First-principles data

Crystal; Symmetry; Method; Result
HfAg5; C2/m; DFT-r2SCAN; "bare plasma frequency ω_pl 4.70 eV; square root of the mean-square Fermi velocity 5.79 ×10⁵ m/s; ρ·λ 13.6 ×10⁻¹⁶ Ω m²; lowest plasma frequency ω_p 4.03 eV; maximum plasma frequency 5.53 eV; resistivity × MFP along the best axis 10.2 ×10⁻¹⁶ Ω m²"
Ca8Zn2Sn; Imm2, No. 44; DFT-r2SCAN; "Bader volume averaged over Ca sites 19.5 Å^3; Bader volume averaged over Zn sites 66.0 Å^3; Bader volume averaged over Sn sites 64.0 Å^3"
VNi3Ga2; P4/mmm, No. 123; DFT-r2SCAN; product of resistivity and electron mean free path along the least favourable axis 17.6 ×10⁻¹⁶ Ω m²
NiReF6; P-1, No. 2; r2SCAN+U+rVV10; enthalpy of formation -2.11 eV atom⁻¹
Gd3CmZr4O14; R-3m, No. 166; r2SCAN shifted to the HSE06 gap; "photon energy at which the direct absorption coefficient reaches 1 μm⁻¹ 4.81 eV; computed E_onset − E_g 0.64 eV; photon energy at which the direct absorption coefficient reaches 10 μm⁻¹ 5.94 eV; linear absorption coefficient (direct transitions, 589 nm) 0.00 per μm; η_max of an ideal 0.5 μm thick solar cell (direct transitions only) 0.0 %"
Mg3Ir3Ga2; Immm, No. 71; DFT-r2SCAN; mean atomic volume 15.0 A^3/atom
C18H11BF5NO; P-1, No. 2; r2SCAN+rVV10; "Bader volume averaged over C sites 9.9 Å^3; Bader volume averaged over H sites 6.2 Å^3; Bader volume averaged over B sites 1.2 Å^3; Bader volume averaged over O sites 14.8 Å^3; Bader volume averaged over N sites 12.2 Å^3; Bader volume averaged over F sites 15.2 Å^3"
Sc4Ti3O12; P1, No. 1; DFT-r2SCAN; "electron effective mass m_n* (density of states) 4.2 m_e; conduction-band effective DOS at room temperature 2.2e+20 per cm³; energy of the next conduction band above the lowest one 0.09 eV; valence-band hole effective mass 3.1 m_e; DOS effective mass m*_DOS (holes) 4.2 m_e; effective DOS N_v (T = 300 K) 2.2e+20 per cm³"